DFT results

HSE06 predicts that Mg5ZnSc3As6 (R3) has an average DOS within approximately ±0.4 eV of the Fermi level of 0.302 states/eV per atom.
PBEsol predicts that Ce2Si7 (Cmmm, #65) has a volume of 17 Å3/atom.
SG4 predicts that aluminum replacing gallium (AlGa) (site 2 of 3) in Ga4Ni3RuY2 (P-4m2, #115) (1 out of 16) (remark: doubtful: it includes the strain energy of another functional's geometry) has a substitutional energy of 0.0 eV.
PBEsol gives rhodium replacing magnesium (RhMg) in chalcopyrite MgSiP2 (I-42d, #122) (1 out of 16) a total spin moment ms of the cell of 1 Bohr magnetons and a maximum atom-resolved spin moment of 0.317 Bohr magnetons.
PBEsol gives V3CrMn (Cmcm) a calculated bandgap of 0.0 eV.
mBEEF gives a neutral sulfur vacancy (VS) in Na2SO3 (P-3, #147) (36-atom simulation cell, with respect to the elemental phases) (remark: doubtful: it includes the strain energy of another functional's geometry) a ΔEf of 9.9 eV.
SevenNet-0 (machine-learned potential) gives a neutral tantalum vacancy (VTa) in NbTa2Hf3C6 (P-1, #2) (24-atom simulation cell, with respect to the elemental phases) a ΔEf of 5.2 eV.
SCAN+rVV10 predicts that nitrogen replacing oxygen (N_O) (site 2 of 5) in VY2O5 (C2/c, #15) (1 out of 20) has a total spin moment ms of the cell of 3 Bohr magnetons and a maximum atom-resolved spin moment of 0.909 Bohr magnetons.
HSE06 predicts that the (100) surface of Al4Ti2Y (I4/mmm, #139) (10.3 Å slab) (remark: doubtful: it includes the strain energy of another functional's geometry) has a surface energy per unit area of 1.8 J m-2.
TM gives Al8Zr3Y (P3m1, #156) an average DOS within approximately ±0.4 eV of the Fermi level of 0.417 states/eV per atom.
HSE06 gives Sc4SiTe3 (P2/c, #13) an average DOS within approximately ±0.4 eV of the Fermi level of 0.355 states/eV per atom.
HSE06 predicts that a neutral Sb-on-S antisite in Ba4SbS2 (P21/m) (28-atom cell) has an average DOS within approximately ±0.4 eV of the Fermi level of 0.452 states/eV per atom.
rVV10 predicts that a neutral germanium vacancy (VGe) (site 1 of 10) in Ge5Si2 (R3m, #160) (Si-rich case, periodic cell with 42 atoms) (remark: doubtful: it includes the strain energy of another functional's geometry) has a ΔEf of 1.2 eV.
r2SCAN+rVV10 predicts that arsenic replacing tungsten (AsW) in wolframite-type WZnO4 (1 out of 4) has a total spin moment ms of the cell of 1 Bohr magnetons and a maximum atom-resolved spin moment of 0.245 Bohr magnetons.
HSE06@PBE gives the (0001) surface of corundum-type Ga2O3 (6.7 Å slab) a calculated bandgap of 4.7 eV. When bulk Ga2O3 (α, corundum, R-3c) is measured, the band gap is 5.1 eV.
HSE06+D3(BJ) gives a 2D sheet of Hf3SSe2Te3 (R3, #146) (1-layer-thick film) a calculated minimum direct band gap of 1.316 eV.
PBEsol predicts that radium replacing barium (RaBa) (site 1 of 3) in Ba5Sb4 (P2_1/c, #14) (1 out of 20) has a substitutional energy of 0.3 eV.
optPBE-vdW predicts that the (11-20) surface of Ti4N3 (R-3m) (7.4 Å film) has a calculated bandgap of 0.0 eV.
HSE06 predicts that cobalt replacing copper (CoCu) in wurtzite-stannite MnCu2SiSe4 (1 out of 8) has a unit cell dimension a of 7.952 Å, a unit-cell parameter b of 6.835 Å, a lattice parameter c of 6.542 Å, an average distance from the dopant site to its 4 nearest neighbors of 2.455 Å and a relative change in volume per atom of 0.178 %.
r2SCAN predicts that W substituting for Ti in TiFe4In (F-43m) (1 in 4) (remark: doubtful) has a unit cell dimension a of 6.901 Å, an average distance from the dopant site to its 16 nearest neighbors of 2.883 Å and a relative change in volume per atom of -0.479 %.
EAM (force field) predicts that Ni4Pt3PdFe6 (P1, #1) has a modulus of rigidity (Hill average) of 43.89 GPa, an E_VRH of 121.5 GPa, a Γ-point frequency of the computational cell's topmost phonon branch of 272.0 cm^-1, a ΔH_mix relative to Fe3Pt2Ni2 (C2/m) and Fe3Pd2Ni2 (C2/m) of 9.365 meV per atom, a Poisson's ratio (Voigt–Reuss–Hill average) of 0.385 and a polycrystalline P-wave velocity of 4.322 km/s.
HSE06 predicts that a neutral nickel vacancy (VNi) in NiPtY2C (P4/mmm, #123) (30-atom simulation cell, with respect to the elemental phases) (remark: doubtful: it includes the strain energy of another functional's geometry) has a ΔEf of 3.2 eV.
HSE06 gives the (010) surface of ZnTiO3 (P-1) (9.7 Å film) an average nearest-neighbor distance ⟨dNN⟩ of 1.848 Å, a slab thickness between the outermost nuclei of 8.253 Å and a separation of the closest pair of atoms of 1.729 Å.
HSE06 predicts that SrO2 (C2/c, #15) has a unit cell dimension a of 7.145 Å, a unit-cell parameter b of 3.866 Å, a lattice parameter c of 7.429 Å, a calculated density of 4.372 g/cm3, an average nearest-neighbor distance ⟨dNN⟩ of 1.826 Å and an angle β between the conventional lattice vectors a and c of 117.7 deg. When SrO2 (I4/mmm) is measured, the density is 4.78 g/cm³.